Compound	Space group	System	Method	Result
tetragonal Ga2S2Te	I41md	+3% [100] uniaxial strain, lateral dimensions fixed	DFT-PBEsol	wavenumber of the lowest-lying optical phonon at the Brillouin zone centre (negative if imaginary) 43.12 1/cm; average high-frequency dielectric constant 6.639; directionally averaged long-wavelength refractive index 2.576
2H-WS2	-	[0001], [1-100] shear strain component = +4.5%	optB88-vdW	wavenumber of the lowest-lying optical phonon at the Brillouin zone centre (negative if imaginary) 18.79 1/cm
BaZnBiF	P4/nmm	-	DFT-r2SCAN	wavenumber of the lowest-lying optical phonon at the Brillouin zone centre (negative if imaginary) 24.56 1/cm
orthorhombic YRhPt	Imma	-	MACE-MPA-0 (machine-learned potential)	wavenumber of the lowest-lying optical phonon at the Brillouin zone centre (negative if imaginary) 53.95 1/cm
rhombohedral Hg4Cd3Se2Te5	R3m	-	PET-OMat-S (machine-learned potential)	wavenumber of the lowest-lying optical phonon at the Brillouin zone centre (negative if imaginary) 14.01 1/cm
orthorhombic Al5N2As3	Imm2	cell parameters taken from Ga5N2As3	PET-MAD-S 1.6 (machine-learned potential)	wavenumber of the lowest-lying optical phonon at the Brillouin zone centre (negative if imaginary) 101.7 1/cm
Hg2SnGeAs4	I-42m	-	DFT-PBEsol	wavenumber of the lowest-lying optical phonon at the Brillouin zone centre (negative if imaginary) 14.41 1/cm
cubic ZrRu2Sn	Fm-3m	ε_biax = +1% in the (001) plane, all other strains zero	rev-vdW-DF2	wavenumber of the lowest-lying optical phonon at the Brillouin zone centre (negative if imaginary) 173.7 1/cm
trigonal Al2WO6	P-31m	-	DFT-PBEsol	wavenumber of the lowest-lying optical phonon at the Brillouin zone centre (negative if imaginary) 260.1 1/cm; average high-frequency dielectric constant 5.308; directionally averaged long-wavelength refractive index 2.304; signed birefringence (n_ε − n_ω) 0.195
rhombohedral CaYSeS	R3m	-	HSE12s	wavenumber of the lowest-lying optical phonon at the Brillouin zone centre (negative if imaginary) 157.1 1/cm
tetragonal Ti2Au3Ag	P4mm	-	PET-OMat-S (machine-learned potential)	wavenumber of the lowest-lying optical phonon at the Brillouin zone centre (negative if imaginary) 63.39 1/cm
orthorhombic GeO2	Pnma	-	DFT-r2SCAN	wavenumber of the lowest-lying optical phonon at the Brillouin zone centre (negative if imaginary) 58.70 1/cm
monoclinic Ba2CaNbO6	C2/m	-4.5% [100] uniaxial strain, lateral dimensions fixed	DFT-r2SCAN	wavenumber of the lowest-lying optical phonon at the Brillouin zone centre (negative if imaginary) -25.20 1/cm
tetragonal Cu5Ni	P4/mmm	-	DFT-HSE06	wavenumber of the lowest-lying optical phonon at the Brillouin zone centre (negative if imaginary) 87.50 1/cm
tetragonal IrCuZnSn	I-4m2	-	DFT-r2SCAN	wavenumber of the lowest-lying optical phonon at the Brillouin zone centre (negative if imaginary) 90.59 1/cm
orthorhombic Zr2Co2Ag	Immm	(001) plane strained biaxially by +0.75%	DFT-r2SCAN	wavenumber of the lowest-lying optical phonon at the Brillouin zone centre (negative if imaginary) 108.4 1/cm